Relaxed structures from a DFT study of a neutral N atom on Si's site in clean Si(001)-2×1, strained by −1.5% in its plane

They can include metastable forms and reference structures, such as a clean host or a free molecule. Learned potentials proposed many of the starting structures, and made any amorphous part.

A slab (H32NSi223, net moment 1 μB), relaxed in r2SCAN+rVV10 with the first 64 atoms held:
256
Lattice="15.1441 0 0 0 15.1441 0 0 0 32.5" pbc="T T F"
H 1.122 1.893 6
H 2.664 1.893 6
H 4.908 1.893 6
H 6.45 1.893 6
H 8.694 1.893 6
H 10.236 1.893 6
H 12.48 1.893 6
H 14.022 1.893 6
H 1.122 5.679 6
H 2.664 5.679 6
H 4.908 5.679 6
H 6.45 5.679 6
H 8.694 5.679 6
H 10.236 5.679 6
H 12.48 5.679 6
H 14.022 5.679 6
H 1.122 9.465 6
H 2.664 9.465 6
H 4.908 9.465 6
H 6.45 9.465 6
H 8.694 9.465 6
H 10.236 9.465 6
H 12.48 9.465 6
H 14.022 9.465 6
H 1.122 13.251 6
H 2.664 13.251 6
H 4.908 13.251 6
H 6.45 13.251 6
H 8.694 13.251 6
H 10.236 13.251 6
H 12.48 13.251 6
H 14.022 13.251 6
Si 0 1.893 6.98
Si 3.786 1.893 6.98
Si 7.572 1.893 6.98
Si 11.358 1.893 6.98
Si 0 5.679 6.98
Si 3.786 5.679 6.98
Si 7.572 5.679 6.98
Si 11.358 5.679 6.98
Si 0 9.465 6.98
Si 3.786 9.465 6.98
Si 7.572 9.465 6.98
Si 11.358 9.465 6.98
Si 0 13.251 6.98
Si 3.786 13.251 6.98
Si 7.572 13.251 6.98
Si 11.358 13.251 6.98
Si 0 0 8.354
Si 3.786 0 8.354
Si 7.572 0 8.354
Si 11.358 0 8.354
Si 0 3.786 8.354
Si 3.786 3.786 8.354
Si 7.572 3.786 8.354
Si 11.358 3.786 8.354
Si 0 7.572 8.354
Si 3.786 7.572 8.354
Si 7.572 7.572 8.354
Si 11.358 7.572 8.354
Si 0 11.358 8.354
Si 3.786 11.358 8.354
Si 7.572 11.358 8.354
Si 11.358 11.358 8.354
Si 1.892 0 9.722
Si 5.679 0 9.729
Si 9.466 0 9.722
Si 13.252 0.001 9.729
Si 1.892 3.785 9.723
Si 5.679 3.785 9.73
Si 9.465 3.786 9.722
Si 13.251 3.787 9.729
Si 1.892 7.571 9.723
Si 5.679 7.571 9.73
Si 9.466 7.571 9.722
Si 13.252 7.572 9.73
Si 1.891 11.358 9.723
Si 5.679 11.359 9.73
Si 9.466 11.359 9.723
Si 13.252 11.36 9.731
Si 1.89 1.892 11.093
Si 5.678 1.892 11.106
Si 9.467 1.892 11.091
Si 13.251 1.894 11.105
Si 1.89 5.677 11.093
Si 5.679 5.678 11.107
Si 9.467 5.678 11.093
Si 13.253 5.678 11.107
Si 1.89 9.464 11.093
Si 5.679 9.465 11.105
Si 9.467 9.465 11.091
Si 13.253 9.465 11.105
Si 1.887 13.253 11.093
Si 5.678 13.252 11.107
Si 9.468 13.253 11.094
Si 13.255 13.254 11.106
Si 0.004 1.892 12.476
Si 3.775 1.892 12.471
Si 7.582 1.891 12.471
Si 11.352 1.893 12.472
Si 0.007 5.676 12.478
Si 3.776 5.676 12.472
Si 7.581 5.678 12.472
Si 11.353 5.677 12.474
Si 0.007 9.464 12.477
Si 3.776 9.465 12.471
Si 7.582 9.466 12.47
Si 11.353 9.465 12.471
Si 0.006 13.259 12.484
Si 3.773 13.252 12.469
Si 7.582 13.255 12.472
Si 11.357 13.253 12.473
Si 3.761 -0.001 13.845
Si 7.583 0.002 13.849
Si 11.348 0.002 13.848
Si 3.775 3.783 13.847
Si 7.593 3.783 13.845
Si 11.354 3.783 13.848
Si 3.766 7.571 13.843
Si 7.583 7.572 13.844
Si 11.345 7.571 13.845
Si 0.012 11.36 13.849
Si 3.771 11.36 13.841
Si 7.592 11.36 13.842
Si 11.357 11.359 13.844
Si 0.003 0.009 13.865
Si 0.016 3.781 13.853
Si 0.007 7.57 13.853
Si 5.667 0 15.186
Si 9.469 -0.001 15.245
Si 13.238 0.005 15.218
Si 5.685 3.781 15.188
Si 9.474 3.781 15.245
Si 13.256 3.777 15.204
Si 5.673 7.571 15.185
Si 9.465 7.571 15.242
Si 13.244 7.566 15.203
Si 1.893 11.363 15.246
Si 5.681 11.364 15.179
Si 9.478 11.364 15.237
Si 13.256 11.353 15.205
Si 1.888 0.015 15.26
Si 1.898 3.782 15.252
Si 1.889 7.571 15.25
Si 5.684 5.676 16.545
Si 5.671 9.472 16.536
Si 5.675 13.253 16.547
Si 5.673 1.888 16.554
Si 9.479 1.888 16.631
Si 13.247 1.898 16.593
Si 1.895 5.674 16.633
Si 9.472 5.676 16.625
Si 13.251 5.669 16.565
Si 1.884 9.468 16.629
Si 9.476 9.471 16.616
Si 13.253 9.457 16.572
Si 13.238 13.245 16.572
Si 1.878 13.258 16.629
Si 9.471 13.251 16.63
Si 1.909 1.905 16.661
Si 7.538 1.868 17.943
Si 7.536 9.484 17.926
Si 3.814 13.279 17.949
Si 3.848 1.927 18.006
Si 11.386 1.897 18.009
Si 15.117 1.893 17.992
Si 3.834 5.681 17.959
Si 7.54 5.675 17.952
Si 11.394 5.663 17.976
Si 15.109 5.67 17.973
Si 3.82 9.487 17.951
Si 11.392 9.457 17.977
Si 15.109 9.452 17.987
Si 11.385 13.238 17.993
Si 15.095 13.241 17.976
Si 7.535 13.254 17.952
Si 3.878 0.012 19.348
Si 7.502 3.758 19.299
Si 3.858 7.585 19.304
Si 7.549 7.596 19.285
Si 11.447 7.556 19.343
Si 3.787 11.391 19.313
Si 7.473 11.362 19.318
Si 7.546 15.133 19.337
Si 3.877 3.834 19.395
Si 11.374 3.798 19.392
Si 15.086 3.791 19.363
Si 15.119 7.55 19.361
Si 11.366 11.335 19.371
Si 15.035 11.348 19.356
Si 11.436 15.132 19.37
Si 15.111 15.131 19.353
Si 1.928 0.003 20.601
Si 9.386 3.733 20.631
Si 1.902 3.819 20.619
Si 9.484 7.519 20.569
Si 1.944 7.566 20.603
Si 9.391 11.305 20.613
Si 1.846 11.378 20.594
Si 9.483 15.093 20.624
Si 5.714 7.623 20.745
Si 5.726 0.024 20.827
Si 13.235 3.772 20.838
Si 13.279 7.546 20.837
Si 5.616 11.422 20.775
Si 13.287 15.12 20.847
Si 5.755 3.841 20.871
Si 13.198 11.319 20.858
Si 1.928 1.905 21.935
Si 9.278 5.64 21.944
Si 1.866 9.475 21.923
Si 9.477 1.837 21.98
Si 2.024 5.698 22
Si 9.402 9.389 21.958
Si 9.44 13.19 21.971
Si 1.885 13.261 21.967
Si 5.609 9.523 22.135
Si 5.731 1.913 22.245
Si 13.281 1.877 22.249
Si 6.042 5.814 22.203
Si 5.676 13.275 22.244
Si 13.235 5.656 22.251
Si 13.21 9.413 22.278
Si 13.241 13.219 22.262
N 7.739 6.086 22.857
Si 11.14 5.684 23.439
Si 11.282 1.73 23.489
Si 3.721 1.815 23.473
Si 0.15 2.004 23.491
Si 7.704 1.99 23.544
Si 0.145 5.56 23.514
Si 3.946 5.843 23.527
Si 11.176 9.253 23.518
Si 3.663 9.401 23.452
Si 0.098 9.546 23.5
Si 7.526 9.568 23.46
Si 0.094 13.125 23.532
Si 7.654 13.101 23.531
Si 11.236 13.282 23.519
Si 3.687 13.403 23.515
Si 8.331 7.443 23.812
Si 2.932 3.863 24.217
Si 1.046 7.554 24.24
Si 10.323 11.272 24.247
Si 2.79 11.398 24.239
Si 1.007 15.133 24.247
Si 8.594 15.108 24.246
Si 10.389 3.691 24.336
Si 10.434 7.419 24.888
Si 3.223 0.048 24.997
Si 0.707 3.787 24.981
Si 8.164 3.837 24.988
Si 3.275 7.619 24.971
Si 0.582 11.331 25.003
Si 8.108 11.278 25.002
Si 10.797 15.09 24.986

A slab (H32NSi223, net moment 1 μB), relaxed in r2SCAN+rVV10 with the first 64 atoms held:
256
Lattice="15.1441 0 0 0 15.1441 0 0 0 32.5" pbc="T T F"
H 1.122 1.893 6
H 2.664 1.893 6
H 4.908 1.893 6
H 6.45 1.893 6
H 8.694 1.893 6
H 10.236 1.893 6
H 12.48 1.893 6
H 14.022 1.893 6
H 1.122 5.679 6
H 2.664 5.679 6
H 4.908 5.679 6
H 6.45 5.679 6
H 8.694 5.679 6
H 10.236 5.679 6
H 12.48 5.679 6
H 14.022 5.679 6
H 1.122 9.465 6
H 2.664 9.465 6
H 4.908 9.465 6
H 6.45 9.465 6
H 8.694 9.465 6
H 10.236 9.465 6
H 12.48 9.465 6
H 14.022 9.465 6
H 1.122 13.251 6
H 2.664 13.251 6
H 4.908 13.251 6
H 6.45 13.251 6
H 8.694 13.251 6
H 10.236 13.251 6
H 12.48 13.251 6
H 14.022 13.251 6
Si 0 1.893 6.98
Si 3.786 1.893 6.98
Si 7.572 1.893 6.98
Si 11.358 1.893 6.98
Si 0 5.679 6.98
Si 3.786 5.679 6.98
Si 7.572 5.679 6.98
Si 11.358 5.679 6.98
Si 0 9.465 6.98
Si 3.786 9.465 6.98
Si 7.572 9.465 6.98
Si 11.358 9.465 6.98
Si 0 13.251 6.98
Si 3.786 13.251 6.98
Si 7.572 13.251 6.98
Si 11.358 13.251 6.98
Si 0 0 8.354
Si 3.786 0 8.354
Si 7.572 0 8.354
Si 11.358 0 8.354
Si 0 3.786 8.354
Si 3.786 3.786 8.354
Si 7.572 3.786 8.354
Si 11.358 3.786 8.354
Si 0 7.572 8.354
Si 3.786 7.572 8.354
Si 7.572 7.572 8.354
Si 11.358 7.572 8.354
Si 0 11.358 8.354
Si 3.786 11.358 8.354
Si 7.572 11.358 8.354
Si 11.358 11.358 8.354
Si 1.893 -0.001 9.722
Si 5.679 -0.001 9.731
Si 9.465 -0.001 9.721
Si 1.893 3.785 9.721
Si 5.679 3.785 9.73
Si 9.465 3.786 9.721
Si 13.251 3.785 9.73
Si 1.893 7.573 9.721
Si 5.679 7.573 9.73
Si 9.465 7.573 9.721
Si 13.251 7.573 9.73
Si 1.893 11.359 9.721
Si 5.679 11.36 9.731
Si 9.465 11.359 9.721
Si 13.251 11.362 9.732
Si 13.251 15.14 9.732
Si 1.892 1.892 11.091
Si 5.679 1.891 11.107
Si 9.466 1.892 11.09
Si 13.251 1.89 11.104
Si 1.892 5.679 11.09
Si 5.679 5.679 11.106
Si 9.466 5.679 11.09
Si 13.251 5.679 11.106
Si 1.892 9.466 11.09
Si 5.679 9.467 11.107
Si 9.466 9.466 11.091
Si 13.251 9.468 11.104
Si 1.894 13.251 11.092
Si 5.679 13.251 11.111
Si 9.464 13.251 11.092
Si 13.251 13.251 11.12
Si 0.008 1.89 12.471
Si 3.776 1.891 12.472
Si 7.582 1.891 12.472
Si 11.35 1.89 12.47
Si 0.009 5.679 12.472
Si 3.776 5.679 12.471
Si 7.582 5.679 12.471
Si 11.349 5.679 12.472
Si 0.008 9.468 12.47
Si 3.776 9.467 12.472
Si 7.582 9.467 12.472
Si 11.351 9.468 12.471
Si 11.341 13.25 12.483
Si 0.017 13.252 12.483
Si 3.776 13.251 12.477
Si 7.583 13.252 12.477
Si 0.016 3.783 13.841
Si 3.774 3.785 13.843
Si 7.593 3.784 13.842
Si 11.35 3.782 13.842
Si 0.008 7.576 13.842
Si 3.765 7.574 13.842
Si 7.584 7.573 13.843
Si 11.342 7.575 13.842
Si 0.018 0.005 13.856
Si 3.765 0.001 13.85
Si 7.585 0.001 13.852
Si 11.335 0.003 13.853
Si 0.023 11.355 13.853
Si 3.773 11.357 13.852
Si 7.593 11.357 13.85
Si 11.341 11.353 13.856
Si 5.673 0.001 15.191
Si 1.894 3.783 15.244
Si 5.685 3.784 15.183
Si 9.473 3.78 15.244
Si 13.256 3.782 15.188
Si 1.885 7.578 15.244
Si 5.673 7.574 15.183
Si 9.464 7.575 15.244
Si 13.246 7.576 15.188
Si 5.685 11.357 15.191
Si 13.256 11.365 15.191
Si 13.247 15.137 15.191
Si 1.895 0.012 15.268
Si 9.457 0.007 15.265
Si 9.463 11.346 15.268
Si 1.901 11.351 15.265
Si 13.253 1.885 16.546
Si 5.679 5.679 16.539
Si 13.251 5.679 16.544
Si 13.248 9.473 16.546
Si 5.679 13.251 16.55
Si 5.679 1.896 16.553
Si 1.877 5.68 16.616
Si 9.481 5.678 16.616
Si 5.679 9.462 16.553
Si 9.477 13.249 16.64
Si 1.881 13.253 16.64
Si 13.251 13.251 16.565
Si 1.909 1.913 16.66
Si 9.457 1.906 16.655
Si 9.449 9.445 16.66
Si 1.901 9.452 16.655
Si 3.814 5.683 17.933
Si 7.544 5.675 17.933
Si 3.857 1.923 18
Si 7.508 1.907 17.989
Si 11.408 1.883 17.966
Si 15.1 1.887 17.966
Si 11.405 5.68 17.962
Si 15.097 5.679 17.962
Si 7.501 9.435 18
Si 3.85 9.452 17.988
Si 11.402 9.471 17.966
Si 15.094 9.475 17.966
Si 7.537 13.246 17.954
Si 11.407 13.249 17.989
Si 3.821 13.256 17.954
Si 15.096 13.254 17.989
Si 3.865 0.003 19.329
Si 11.421 3.779 19.325
Si 15.049 3.78 19.33
Si 11.452 7.578 19.33
Si 15.081 7.579 19.325
Si 3.812 11.365 19.328
Si 7.493 11.355 19.33
Si 7.546 15.137 19.328
Si 11.454 0.003 19.362
Si 15.102 0.008 19.362
Si 3.857 3.849 19.371
Si 7.472 3.831 19.354
Si 3.886 7.528 19.353
Si 7.501 7.509 19.371
Si 11.4 11.35 19.362
Si 15.048 11.355 19.362
Si 9.452 3.754 20.541
Si 1.906 7.605 20.54
Si 1.926 0.012 20.601
Si 1.865 3.778 20.556
Si 9.492 7.58 20.556
Si 9.432 11.346 20.601
Si 1.863 11.377 20.598
Si 9.495 15.125 20.598
Si 5.711 0.03 20.787
Si 13.228 3.789 20.841
Si 13.274 7.569 20.841
Si 5.647 11.328 20.787
Si 13.284 0.019 20.873
Si 5.669 4.031 20.916
Si 5.688 7.327 20.915
Si 13.218 11.339 20.873
Si 1.955 5.697 21.832
Si 9.404 5.661 21.834
Si 1.924 1.912 21.947
Si 9.466 1.885 21.925
Si 9.434 9.447 21.946
Si 1.892 9.474 21.925
N 5.678 5.679 22.022
Si 9.464 13.236 21.954
Si 1.894 13.266 21.954
Si 5.692 1.969 22.182
Si 5.666 9.389 22.181
Si 5.679 13.251 22.224
Si 13.259 1.928 22.297
Si 13.251 5.679 22.254
Si 13.243 9.43 22.297
Si 13.251 13.251 22.267
Si 7.384 5.585 23.11
Si 3.975 5.772 23.108
Si 7.656 2.01 23.448
Si 0.198 5.589 23.437
Si 11.161 5.769 23.438
Si 3.703 9.347 23.448
Si 3.751 1.727 23.465
Si 11.214 1.815 23.52
Si 0.162 2.051 23.524
Si 11.196 9.307 23.525
Si 0.144 9.544 23.521
Si 7.608 9.629 23.465
Si 0.113 13.154 23.517
Si 7.667 13.154 23.493
Si 3.691 13.347 23.492
Si 11.246 13.348 23.517
Si 3.035 3.823 24.03
Si 8.325 7.534 24.03
Si 1.015 0.02 24.243
Si 8.537 0.023 24.247
Si 10.208 3.814 24.196
Si 1.151 7.545 24.193
Si 2.82 11.334 24.247
Si 10.343 11.338 24.243
Si 7.908 3.914 24.808
Si 3.45 7.442 24.806
Si 0.85 3.865 24.937
Si 10.509 7.494 24.938
Si 10.745 0.008 24.983
Si 0.612 11.351 24.985
Si 8.122 11.368 24.992
Si 3.236 15.133 24.992

A slab (H32NSi223, net moment 1 μB), relaxed in r2SCAN+rVV10 with the first 64 atoms held:
256
Lattice="15.1441 0 0 0 15.1441 0 0 0 32.5" pbc="T T F"
H 1.122 1.893 6
H 2.664 1.893 6
H 4.908 1.893 6
H 6.45 1.893 6
H 8.694 1.893 6
H 10.236 1.893 6
H 12.48 1.893 6
H 14.022 1.893 6
H 1.122 5.679 6
H 2.664 5.679 6
H 4.908 5.679 6
H 6.45 5.679 6
H 8.694 5.679 6
H 10.236 5.679 6
H 12.48 5.679 6
H 14.022 5.679 6
H 1.122 9.465 6
H 2.664 9.465 6
H 4.908 9.465 6
H 6.45 9.465 6
H 8.694 9.465 6
H 10.236 9.465 6
H 12.48 9.465 6
H 14.022 9.465 6
H 1.122 13.251 6
H 2.664 13.251 6
H 4.908 13.251 6
H 6.45 13.251 6
H 8.694 13.251 6
H 10.236 13.251 6
H 12.48 13.251 6
H 14.022 13.251 6
Si 0 1.893 6.98
Si 3.786 1.893 6.98
Si 7.572 1.893 6.98
Si 11.358 1.893 6.98
Si 0 5.679 6.98
Si 3.786 5.679 6.98
Si 7.572 5.679 6.98
Si 11.358 5.679 6.98
Si 0 9.465 6.98
Si 3.786 9.465 6.98
Si 7.572 9.465 6.98
Si 11.358 9.465 6.98
Si 0 13.251 6.98
Si 3.786 13.251 6.98
Si 7.572 13.251 6.98
Si 11.358 13.251 6.98
Si 0 0 8.354
Si 3.786 0 8.354
Si 7.572 0 8.354
Si 11.358 0 8.354
Si 0 3.786 8.354
Si 3.786 3.786 8.354
Si 7.572 3.786 8.354
Si 11.358 3.786 8.354
Si 0 7.572 8.354
Si 3.786 7.572 8.354
Si 7.572 7.572 8.354
Si 11.358 7.572 8.354
Si 0 11.358 8.354
Si 3.786 11.358 8.354
Si 7.572 11.358 8.354
Si 11.358 11.358 8.354
Si 1.893 -0.001 9.721
Si 5.679 -0.001 9.731
Si 9.465 -0.001 9.721
Si 1.893 3.786 9.721
Si 5.679 3.785 9.73
Si 9.465 3.785 9.721
Si 13.251 3.785 9.73
Si 1.893 7.573 9.721
Si 5.679 7.573 9.73
Si 9.465 7.573 9.721
Si 13.251 7.573 9.73
Si 1.893 11.359 9.721
Si 5.679 11.359 9.731
Si 9.465 11.359 9.721
Si 13.251 11.362 9.732
Si 13.251 15.14 9.732
Si 1.893 1.892 11.09
Si 5.679 1.891 11.107
Si 9.466 1.892 11.09
Si 13.251 1.89 11.104
Si 1.892 5.679 11.09
Si 5.679 5.679 11.106
Si 9.466 5.679 11.09
Si 13.251 5.679 11.106
Si 1.892 9.466 11.09
Si 5.679 9.467 11.107
Si 9.466 9.466 11.09
Si 13.251 9.468 11.104
Si 1.894 13.251 11.092
Si 5.679 13.251 11.111
Si 9.464 13.251 11.092
Si 13.251 13.251 11.12
Si 0.008 1.889 12.47
Si 3.776 1.891 12.472
Si 7.582 1.891 12.472
Si 11.35 1.89 12.47
Si 0.009 5.678 12.472
Si 3.776 5.68 12.471
Si 7.582 5.679 12.471
Si 11.349 5.68 12.472
Si 0.008 9.468 12.47
Si 3.776 9.467 12.472
Si 7.582 9.467 12.472
Si 11.35 9.469 12.47
Si 0.017 13.249 12.483
Si 3.776 13.252 12.477
Si 7.583 13.25 12.477
Si 11.341 13.253 12.483
Si 0.009 3.782 13.842
Si 3.765 3.785 13.842
Si 7.584 3.784 13.843
Si 11.342 3.783 13.842
Si 0.016 7.575 13.842
Si 3.774 7.574 13.843
Si 7.593 7.573 13.842
Si 11.349 7.576 13.842
Si 0.023 0.003 13.853
Si 3.772 0.002 13.852
Si 7.593 0 13.851
Si 11.34 0.006 13.856
Si 0.018 11.352 13.856
Si 3.765 11.358 13.851
Si 7.586 11.356 13.852
Si 11.335 11.355 13.853
Si 5.685 0.001 15.191
Si 1.885 3.78 15.244
Si 5.673 3.784 15.183
Si 9.464 3.783 15.244
Si 13.247 3.782 15.188
Si 1.894 7.575 15.244
Si 5.685 7.574 15.183
Si 9.473 7.578 15.244
Si 13.256 7.576 15.188
Si 5.674 11.358 15.191
Si 13.247 11.365 15.19
Si 13.255 15.137 15.19
Si 1.9 0.007 15.265
Si 9.463 0.013 15.268
Si 1.895 11.346 15.268
Si 9.458 11.351 15.265
Si 13.248 1.885 16.545
Si 5.679 5.679 16.539
Si 13.251 5.679 16.545
Si 13.254 9.473 16.546
Si 5.679 13.251 16.55
Si 5.679 1.896 16.552
Si 1.878 5.678 16.616
Si 9.48 5.68 16.616
Si 5.68 9.462 16.552
Si 1.881 13.249 16.64
Si 9.477 13.253 16.64
Si 13.251 13.251 16.564
Si 1.901 1.906 16.655
Si 9.449 1.913 16.661
Si 1.909 9.445 16.661
Si 9.457 9.452 16.656
Si 3.814 5.676 17.933
Si 7.544 5.683 17.933
Si 3.85 1.907 17.988
Si 7.5 1.924 18
Si 11.403 1.886 17.966
Si 15.093 1.884 17.965
Si 11.405 5.678 17.962
Si 15.097 5.68 17.962
Si 3.858 9.435 18
Si 7.508 9.451 17.989
Si 11.409 9.474 17.966
Si 15.099 9.472 17.966
Si 3.821 13.247 17.954
Si 15.096 13.249 17.989
Si 7.537 13.256 17.953
Si 11.407 13.253 17.989
Si 7.493 0.003 19.329
Si 11.452 3.779 19.33
Si 15.08 3.78 19.324
Si 11.421 7.578 19.325
Si 15.05 7.579 19.33
Si 3.865 11.355 19.329
Si 7.546 11.366 19.328
Si 3.813 15.137 19.328
Si 11.401 0.008 19.362
Si 15.048 0.004 19.361
Si 3.887 3.831 19.353
Si 7.501 3.849 19.372
Si 3.857 7.51 19.372
Si 7.471 7.527 19.355
Si 15.102 11.35 19.362
Si 11.454 11.354 19.362
Si 1.906 3.756 20.539
Si 9.452 7.602 20.541
Si 9.433 0.01 20.599
Si 9.492 3.773 20.557
Si 1.866 7.585 20.556
Si 1.926 11.348 20.599
Si 9.494 11.374 20.598
Si 1.864 15.129 20.597
Si 5.648 0.029 20.787
Si 13.274 3.79 20.841
Si 13.229 7.568 20.841
Si 5.711 11.329 20.787
Si 13.219 0.019 20.873
Si 5.688 4.032 20.917
Si 5.67 7.326 20.917
Si 13.284 11.339 20.873
Si 1.953 5.665 21.831
Si 9.407 5.692 21.833
Si 1.891 1.888 21.925
Si 9.434 1.907 21.947
Si 1.925 9.451 21.948
Si 9.468 9.47 21.925
N 5.677 5.679 22.022
Si 1.895 13.239 21.952
Si 9.464 13.264 21.952
Si 5.667 1.969 22.183
Si 5.693 9.389 22.183
Si 5.679 13.251 22.222
Si 13.242 1.929 22.297
Si 13.251 5.679 22.255
Si 13.261 9.428 22.297
Si 13.251 13.251 22.266
Si 3.973 5.585 23.107
Si 7.387 5.774 23.109
Si 3.703 2.014 23.446
Si 11.161 5.591 23.436
Si 0.199 5.766 23.434
Si 7.657 9.346 23.447
Si 7.608 1.726 23.464
Si 0.143 1.812 23.523
Si 11.196 2.053 23.527
Si 0.163 9.304 23.527
Si 11.215 9.544 23.521
Si 3.751 9.633 23.464
Si 3.691 13.156 23.491
Si 11.246 13.159 23.515
Si 0.113 13.343 23.515
Si 7.667 13.347 23.492
Si 8.323 3.823 24.031
Si 3.038 7.536 24.03
Si 2.822 0.026 24.246
Si 10.343 0.024 24.245
Si 1.151 3.811 24.197
Si 10.211 7.546 24.201
Si 1.016 11.333 24.245
Si 8.537 11.334 24.245
Si 3.45 3.917 24.806
Si 7.911 7.443 24.807
Si 10.508 3.868 24.938
Si 0.853 7.488 24.937
Si 0.613 0.004 24.982
Si 3.237 11.371 24.992
Si 10.746 11.353 24.98
Si 8.121 15.133 24.993
